Simulation summary

Q: What does r²SCAN+D3(BJ)-ATM give for N substituting for O (4-fold site) in SrAuO2 in C2/m (1 in 12)?
A: The calculated largest eigenvalue gap in the neighborhood of the Fermi level is 1.216 eV and the calculated HOMO-LUMO gap is 1.216 eV.

Q: What does DFT (r2SCAN) give for the (11-20) facet of rhombohedral SrBaF2 in No. 166 (t_film = 4.4 Å)?
A: The surface energy σ is 0.4 J/m^2.

Task: estimate the DFT (PBEsol) result for a thin (010)-oriented layer of Co2FeB (thickness: approx. 10 Å).
Answer: density of states N(E) averaged over approximately EF ± 0.2 eV 1.027 states/eV per atom, spin polarisation in the vicinity of the Fermi level -54.10 % and highest spin magnetic moment among all atomic sites 2.287 Bohr magnetons

Task: estimate the r²SCAN+SOC result for Pd replacing Ir (next to 4 Ir, 6 Ta and 2 W) in orthorhombic Ir4WTa3 in No. 47 (1 out of 16) (remark: doubtful: it includes the strain energy of another functional's geometry).
Answer: substitution energy E_sub 0.7 eV

Q: What does rMGGAC give for orthorhombic BiMgSr2P in No. 36?
A: The me* is 0.37 m_0.

Q: What does DFT (r2SCAN) give for the (1 0 0) facet of tetragonal Sc4YN5 in No. 87 (t_film = 3.6 Å)?
A: The IP is 3.6 eV.

Q: What does PET-OMat-S (machine-learned potential) give for Mg3Y2CuAu in Amm2?
A: The ΔEf is -0.3 eV per atom.

Task: estimate the MACE-MPA-0 (machine-learned potential) result for Mn replacing Fe in tetragonal Ga2Co3Fe in No. 123 (1 out of 4).
Answer: substitution energy E_sub 0.0 eV

Task: estimate the hybrid DFT (HSE06) result for the (10-11) surface of IrNi2Sb6 in P-31m (11.3 Å film).
Answer: calculated bandgap energy 0.0 eV

Task: estimate the HSE06+D3 result for a sheet of NiPSe3 in R-3 (2 layers) (remark: not the ground state).
Answer: cleaving energy 0.2 J/m^2

Q: What does HISS+SOC give for the (10-10) facet of trigonal Ga2Co2Ge in No. 164 (t_film = 3.4 Å) (remark: doubtful: the cells may be in different spin or electronic states, so their differences needn't come from the stated change)?
A: The workfunction is 4.5 eV.

Task: estimate the optPBE-vdW result for a neutral Ti vacancy in Mg2TiO4 in Pbam (28-atom cell, from the pure elements) (remark: doubtful: it includes the strain energy of another functional's geometry).
Answer: E_f 15.0 eV

Task: estimate the DFT (PBEsol) result for In8Bi4SeS3 in C222 (remark: doubtful: the cell and its end members may not have kept one structure).
Answer: mixing enthalpy with respect to I41/amd In2BiSe and I41/amd In2BiS 1.373 meV per atom

Task: estimate the r²SCAN+rVV10 result for Al replacing Sc in wolframite-type scandium tantalate (1 out of 4).
Answer: substitution energy E_sub 2.1 eV

Q: What does DFT (LDA) give for the (11-20) facet of trigonal Zr4CN3 in No. 164 (t_film = 8.0 Å)?
A: The workfunction is 3.7 eV.

Task: estimate the DFT (r2SCAN) result for Ti substituting for Fe in monoclinic FeAsO4 in P21/c (1 in 8) (remark: not the ground state).
Answer: calculated largest eigenvalue gap in the neighborhood of the Fermi level 1.724 eV and calculated HOMO-LUMO gap 0.000 eV

Q: What does HISS+SOC give for the (11-20) facet of trigonal Al2BPAs2 in No. 156 (t_film = 9.4 Å) (remark: doubtful: it includes the strain energy of another functional's geometry)?
A: The surface energy σ is 0.5 J/m^2.

Task: estimate the DFT (PBEsol) result for the (10-10) facet of hexagonal NaRb2P in No. 194 (t_film = 13.7 Å).
Answer: workfunction 2.3 eV

Task: estimate the hybrid DFT (HSE06) result for the (001) surface of ZnVO3 in P-1 (15.0 Å film).
Answer: mean nearest-neighbor separation 1.805 Å, z_max − z_min of the slab's atomic positions 13.75 Å and smallest interatomic separation 1.656 Å

Task: estimate the DFT (PBEsol) result for the (11-20) facet of trigonal Ir2HfSc2 in No. 164 (t_film = 6.7 Å).
Answer: workfunction 3.9 eV

Q: What does hybrid DFT (HSE06) give for the (11-20) facet of hexagonal AlGaBa in No. 187 (t_film = 13.3 Å)?
A: The density of states N(E) averaged over approximately EF ± 0.2 eV is 0.537 states/eV per atom.

Q: What does PET-MAD-S 1.6 (machine-learned potential) give for monoclinic Ga6S6Te2Se in No. 12 (remark: doubtful: it includes the strain energy of another functional's geometry)?
A: The ΔEf is -0.5 eV per atom.

Task: estimate the mBEEF result for hexagonal W3TaS2Se6 in No. 187 (remark: doubtful: it includes the strain energy of another functional's geometry).
Answer: ΔEf -0.6 eV per atom

Q: What does DFT (PBEsol) give for the (1 1 0) facet of cubic OsTaSb in No. 216 (t_film = 10.9 Å)?
A: The workfunction is 4.4 eV.

Q: What does DFT (PBEsol) give for Te substituting for Cl (next to 1 Ag) in Cs2AgAuCl6 in I4/mmm (1 in 24) (remark: doubtful)?
A: The substitution energy E_sub is 2.7 eV.

Task: estimate the hybrid DFT (HSE06) result for the (11-20) facet of rhombohedral ReZnF6 in No. 148 (t_film = 5.2 Å).
Answer: magnetic moment 0.4 μB/atom

Q: What does MGGAC give for neutral vanadium on the Au site in orthorhombic AuV5 in No. 65 (24-atom supercell)?
A: The density of states N(E) averaged over approximately EF ± 0.4 eV is 1.023 states/eV per atom.

Q: What does rMS-RPBEl give for the (11-20) facet of rhombohedral CrNaSe2 in No. 160 (t_film = 7.4 Å)?
A: The IP is 4.3 eV.

Task: estimate the SevenNet-0 (machine-learned potential) result for HfZrCSi in P4/mmm.
Answer: stiffness matrix element C44 55.69 GPa, Poisson's ratio (Hill) 0.279, polycrystalline longitudinal sound velocity 5.916 km/s, transverse elastic wave velocity in the polycrystal 3.274 km/s and θD^el 425.2 K

Task: estimate the SevenNet-l3i5 (machine-learned potential) result for orthorhombic PdYGe2 in No. 63 (remark: without LO-TO splitting).
Answer: highest optical phonon frequency at Γ 244 cm⁻¹

Q: What does EV93 give for trigonal ZrLaSbO6 in No. 149?
A: The me* is 0.74 m_0.

Q: What does DFT (PBEsol) give for triclinic Mg6Y4Si3Ge in No. 1?
A: The cell volume per atom is 22 A^3/atom.